We ran r²SCAN on HoCo6Ge6 (P6/mmm) and found that its density is 9.19 g/cm³.